- β-ZrF4(100), ligand transfer F* + TiCl4 → Cl* + TiFCl3, which hands Cl to a top Zr atom (originally bonded to 6 F), 1.54 nm² cell: ωB97M-V//r²SCAN+rVV10 (remark: r2SCAN+rVV10 missed its lab check on barriers; a higher saddle may lie on the way; a lower path may exist; the saddle may be that of another motion) forward activation barrier starting from the adsorbed reactant 0.43 eV, ΔETS (relative to the separated reactants) -0.51 eV, energy barrier of the back reaction from the adsorbed products 0.07 eV, effective barrier including desorption, defined as the largest rise from any state to a later state 0.97 eV
- methylated a-SiO2 slab modeling SiOCH, bearing 2.8 Si-CH3 groups and 1.4 OH groups per nm², inhibitor layer of 1,2,4-triazole (bound by triazole + OH* → C2H2N3* + H2O), 1.45 nm² supercell: r²SCAN+rVV10 (remark: this method missed its lab check on layers' densities and losses; another form might fill its gaps; one patch of a glass that a learned potential made; the slab may have a lower form; this layer may not form) number of molecules per unit area at saturation (until sites run out or further molecules gain over 0.6 eV less than the first) 0.7 molecules per nm²
- non-crystalline HfO2 with 6.7 surface OH groups per square nanometer, tetrakis(tert-butoxo)hafnium adsorbed on a full inhibitor layer of aniline (bound by aniline + OH* → C6H6N* + H2O; 4.2 per nm²), less one molecule per cell,, surface cell area 1.19 nm², p = 10 Pa: transition-state theory on HSE06-D3(BJ)//r²SCAN+rVV10 (remark: not checked against measurements; crowded by its periodic images; one patch of a glass that a learned potential made; with estimated vibrations) log10 of the fractional coverage of physisorbed or chemisorbed intact molecules in equilibrium with the gas at 250 °C, not counting reactions -6.3
- F_O in low-density a-InGaZnO4 (5.24 g/cm³): HSE06 (relaxed in HSE06) (remark: a learned potential made the glass; not checked against measurements) site-to-site spread (1σ) in the reaction energy of filling V_O from ½F2 (empty q = 0, filled q = +1, EF at the CBM) 0.41 eV, site-to-site spread (1σ) in the reaction energy of filling V_O from ½F2 (empty q = +2, filled q = +1, EF at the CBM) 0.58 eV
- gas-phase dissociation TeH(SMe)⁺ → Te(SMe) + H⁺: ωB97M-V//ωB97X-D3(BJ) (remark: not checked against measurements) D(0 K) 7.89 eV
- gaseous LuH3⁺, doublet, rearranged, cation of: lutetium trihydride: ωB97X-D3(BJ) harmonic frequency 1 of 6 (lowest to highest) 375 cm-1, harmonic frequency 2 of 6 (lowest to highest) 406 cm-1, harmonic frequency 3 of 6 (lowest to highest) 683 cm-1, harmonic frequency 4 of 6 (lowest to highest) 814 cm-1, harmonic frequency 5 of 6 (lowest to highest) 1732 cm-1, harmonic frequency 6 of 6 (lowest to highest) 4230 cm-1
- [Ni(CH4N2S)(H2O)5]2+ (solvent: water), octahedral, triplet, ligand bound by 1 S; ligand, in any protonation state: thiourea: ωB97M-V/SMD//B3LYP-D4 with no outer waters energy of the highest occupied molecular orbital -9.170 eV, energy of the lowest unoccupied molecular orbital (which may be diffuse) 0.379 eV, gas-to-solution transfer energy (continuum solvent model) -844.3 kJ mol⁻¹, dipole moment (origin at the center of mass) 7.33 D
- asymmetric CSL grain boundary in bcc Mo (Σ = 27, 35.4°, (1 -4 1)/(-11 -4 5)) with an O interstitial, site at rank 27 of 87 in descending stability according to a machine-learned interatomic potential, solute atoms per area 0.79 nm⁻²: DFT (r2SCAN) nearest-neighbour O–Mo spacing (minimum) 2.03 Å, Bader charge on the oxygen solute -1.24 e, atomic volume of the O solute (Voronoi) 11.3 Å^3
- non-crystalline In-Ga oxide of metal composition In:Ga = 1:5, In atom (bonded to 5 O at 2.09 to 2.16 Å), pristine, quenched model 2: DFT (r2SCAN) (remark: such values missed their lab check, which had only other elements; a learned potential made the glass) C_Q(¹¹⁵In) 145 MHz, EFG asymmetry parameter η 0.76
- amorphous InGaZnO_x (In/Ga/Zn molar ratio 2/1/2), Zn atom (bonded to 4 O; 3.98 Å from the defect) at an O vacancy holding two H (charge +2; as one H on metal and a hydroxyl; the missing O was bonded to 3 In and 1 Ga; nearest metals Ga at 1.8 Å, In at 2.3 Å, In at 2.5 Å, In at 2.5 Å and Ga at 3.6 Å): HSE06 on r²SCAN geometries (remark: such values missed their lab check; a learned potential made the glass) zinc-67 quadrupolar coupling C_Q 23.1 MHz
- N_O in amorphous In-Ga-Zn-O (In:Ga:Zn = 5:1:3), O site with d(O–Ga) = 1.79 Å, d(O–Zn) = 1.88 Å, d(O–In) = 2.10 Å in the defect-free cell: hybrid DFT (HSE06) (remark: a learned potential made the glass; not checked against measurements, and a related check on crystals missed; one site in one model) reaction energy ΔE for V_O (charge 0) + ½N2 → filled site (charge -1) with EF at the conduction band minimum (negative if favourable) 1.64 eV, reaction energy ΔE for V_O (charge +2) + ½N2 → filled site (charge -1) with EF at the conduction band minimum (negative if favourable) 2.34 eV
- amorphous Ga2O3, O atom (of a hydroxyl; neighbours Ga at 1.86 Å (which has 5 O), Ga at 1.95 Å (5 O); H at 0.970 Å; 0.97 Å from the defect) at interstitial H (charge +1; as a hydroxyl; nearest metals Ga at 2.3 Å, Ga at 2.3 Å, Ga at 2.8 Å, Ga at 2.8 Å and Ga at 3.2 Å), smeared by 1 eV, energy axis anchored to the peak position measured for ZnO: r²SCAN with a full core hole (remark: not checked against measurements; a learned potential made the glass) cross section at the 1st of 2 maxima in the O K-edge NEXAFS spectrum 1.56 Mb, σ_abs at O K-edge peak 2 of 2 1.20 Mb
- wurtzite AlN with In on 16.7% of the cation sites, with the dopants filling whole columns along c, stress-free, Al40In8N48 cell, uniform polarization reversal through the layered hexagonal structure: HSE06 on r²SCAN+rVV10 geometries calculated energy band gap (at the transition state) 3.34 eV
- I on P's site in free-standing monolayer phosphorene: hybrid DFT (HSE06) (remark: such sites, shapes and spins missed their lab check) total spin magnetisation (q = 0) 0.0 μB, d_min(I–P) in charge state 0 2.46 Å, Bader charge on I (q = 0) -0.13 e, total spin magnetisation (q = -1) 1 μB, d_min(I–P) in charge state -1 2.75 Å, Bader charge on I (q = -1) -0.35 e
- amorphous InGaZnO_x (In/Ga/Zn molar ratio 1/4/1), Ga atom (with a share of the trapped electrons; neighbours O at 1.84, 1.85 and 1.97 Å; nearest metal Ga at 2.46 Å; 1.34 Å from the defect) at an O vacancy (charge 0; the missing O was bonded to 1 In and 2 Ga; nearest metals Ga at 1.3 Å, Ga at 1.6 Å, In at 2.2 Å, In at 3.4 Å and Ga at 3.4 Å): HSE06 ΔSCF on r²SCAN geometries (remark: not checked against measurements; a learned potential made the glass) Ga 2p core-level binding energy shift relative to the Ga average in the defect-free film -0.44 eV
- a free-standing (010) film of 6 cation layers cut from brookite (Pbca) TiO2, indexed on a 9.2 × 5.4 × 5.1 Å cell, bare: one-shot HSE06 on r²SCAN+rVV10 orbitals and geometries (remark: this method missed its lab check; the k-mesh can miss a band edge) IP (bulk VBM, average of both sides) 8.12 eV
- the aqueous cleavage of the Si-Si bond of Si(OH)F-Si on an edge of a ten-atom cage cut from silicon and capped with H, as on a (100) face (a cluster model of silicon) by F⁻, 3 further explicit waters, etchant at 1 mol/L, associative path: ωB97M-V/C-PCM//B3LYP-D4 (remark: this method missed its lab check; in ωB97M-V/SMD it lies below a neighboring minimum, so is no barrier from that side) free energy of the Si–F bond-forming transition state TS1 relative to the isolated reactants at 25 °C 21.7 kJ mol⁻¹
- rhombohedral Ca2Pd3Ge (#166): r²SCAN + SOC + Boltzmann transport (remark: the same calculation in r2SCAN missed its lab check) EMFP at 295 K, ∥ a (ρλ product / phonon-limited resistivity) 15.2 nm, λc at 295 K, electron mean free path from (ρλ)_c/ρph,c 15.5 nm, electron mean free path along [100], weighted by contribution to the current, at 295 K 16.8 nm, current-weighted average electronic mean free path in the c direction at 295 K 16.7 nm
- TiN (Fm-3m), free-standing 0.85 nm thick (100) film, 4 atomic layers: PBEsol on rescaled r²SCAN geometries (remark: not checked against measurements) E − E_bulk per atom at 0 K 0.214 eV per atom, excess energy normalized by the nominal surface area at 0 K 1.55 J/m²
- PF2 on the (111) surface of iridium: rev-vdW-DF2 net QTAIM charge on the adsorbate 0.14 e, work function change upon adsorption at one adsorbate per 1.03 nm² 0.05 eV, ω_max of the adsorbate (harmonic) 822 cm-1
- lone copper adatom on a pseudomorphic Pt monolayer film on Ru(0001): transition-state theory on RPBE with r²SCAN+rVV10's prefactor (remark: not checked against measurements; the added element's arrangement is assumed) site-to-site jump frequency per path along the easiest direction at 25 °C 2.5e+10 s⁻¹, site-to-site jump frequency per path along the easiest direction at 100 °C 6.2e+10 s⁻¹
- O-deficient site (V_O) with 2 H added, close to the a-HfO2/a-InGa3Zn2O8 interface, within non-crystalline HfO2, 0.1 Å from interface no. 2: DFT (r2SCAN) (remark: one site in one model; shallow levels aren't counted; the passivant doesn't stay bonded at the defect; includes a wider rearrangement of the stack) charge state stable throughout the band gap of amorphous InGa3Zn2O8 4 e
- atomic oxygen on the bare In0.5Ga0.5As(110) surface, adsorbate density 0.69 nm^-2: rev-vdW-DF2//r²SCAN+rVV10 (remark: the same calculation in r2SCAN+rVV10 missed its lab check; the alloy is an ordered stand-in; a bond of the surface opens) E_ads (negative for stable adsorption) -4.77 eV, adsorption energy relative to ½ O2 -1.69 eV
- gaseous GaMe, name: methylgallium: CCSD(T)//ωB97X-D3(BJ) VIE 8.00 eV